DFT results

At the r²SCAN with HSE06 band edges level, N on In's site in InGa3N4 (Cm) shows an unpaired-spin count for q = +2 of 0.00, an unpaired-spin count for q = +1 of 1 and an unpaired-spin count for q = 0 of 0.00.

At the r²SCAN with HSE06 band edges level, the point defect Mg_{Ti} in ilmenite magnesium titanate shows an unpaired-spin count for q = +1 of 1, an unpaired-spin count for q = 0 of 0.00, an unpaired-spin count for q = -1 of 1 and an unpaired-spin count for q = -2 of 0.00.

At the r²SCAN with HSE06 band edges level, the point defect Mg_{Al} in AlNOZn (Pmc21) (remark: further charges may be stable) shows an unpaired-spin count for q = 0 of 1 and an unpaired-spin count for q = -1 of 0.00.

According to r²SCAN with HSE06 band edges, the point defect Mg_{Al} in Al2Ca2O9Sn2 (Pbcn) has an unpaired-spin count for q = +2 of 1, an unpaired-spin count for q = +1 of 0.00, an unpaired-spin count for q = 0 of 1 and an unpaired-spin count for q = -1 of 0.00.

At the r²SCAN+rVV10 with HSE06 band edges level, the point defect Li_{Zn} in MgSe2Zn (Pmc21) (remark: further charges may be stable) shows an unpaired-spin count for q = 0 of 1 and an unpaired-spin count for q = -1 of 0.00.

At the r²SCAN with HSE06 band edges level, S on O's site in rutile SnO2 (P42/mnm) shows an unpaired-spin count for q = +1 of 1 and an unpaired-spin count for q = 0 of 0.00.

At the r²SCAN with HSE06 band edges level, Zr on La's site in LaV2O6(IO3) (Pbcm) shows an unpaired-spin count for q = +1 of 0.00 and an unpaired-spin count for q = 0 of 1.

According to r²SCAN with HSE06 band edges, Al on Sn's site in tetragonal SrSnO3 (I4/mcm) (remark: further charges may be stable) has an unpaired-spin count for q = 0 of 1 and an unpaired-spin count for q = -1 of 0.00.

According to r²SCAN with HSE06 band edges, the point defect Mo_{V} in triclinic magnesium pyrovanadate (Wyckoff position 2i (0.46, 0.15, 0.36)) (remark: further charges may be stable) has an unpaired-spin count for q = +1 of 0.00 and an unpaired-spin count for q = 0 of 1.

According to r²SCAN+rVV10 with HSE06 band edges, the point defect Sb_{S} in AlCdSSb (R3m) (remark: further charges may be stable) has an unpaired-spin count for q = 0 of 1 and an unpaired-spin count for q = -1 of 0.00.

At the r²SCAN with HSE06 band edges level, the point defect N_{O} in ClNbO8Pb2Se2 (P21) (Wyckoff position 2a (0.44, 0.22, 0.37)) (remark: further charges may be stable) shows an unpaired-spin count for q = +3 of 0.00, an unpaired-spin count for q = 0 of 1 and an unpaired-spin count for q = -1 of 0.00.

At the r²SCAN with HSE06 band edges level, the point defect Cu_{i} in strontianite (strontium carbonate) (Pnma) shows an unpaired-spin count for q = +2 of 1, an unpaired-spin count for q = +1 of 0.00 and an unpaired-spin count for q = -1 of 0.00.

According to r²SCAN with HSE06 band edges, P vacancy in BeZnSi2P4 (I-4) has an unpaired-spin count for q = +1 of 0.00, an unpaired-spin count for q = 0 of 1 and an unpaired-spin count for q = -1 of 0.00.

At the r²SCAN with HSE06 band edges level, the point defect V_{O} in ILi2O6Sc (R3) (Wyckoff position 9b at (0.05, 0.68, 0.29)) (remark: further charges may be stable) shows an unpaired-spin count for q = +2 of 0.00, an unpaired-spin count for q = +1 of 1 and an unpaired-spin count for q = 0 of 0.00.

According to r²SCAN with HSE06 band edges, the point defect Sn_{Bi} in AgBiCa2S4 (Fmm2) has an unpaired-spin count for q = +1 of 0.00, an unpaired-spin count for q = 0 of 1 and an unpaired-spin count for q = -1 of 0.00.

At the r²SCAN+rVV10 with HSE06 band edges level, the point defect V_{Se} in AgBaLaSSe2 (Cmcm) (remark: further charges may be stable) shows an unpaired-spin count for q = +2 of 0.00, an unpaired-spin count for q = +1 of 1 and an unpaired-spin count for q = 0 of 0.00.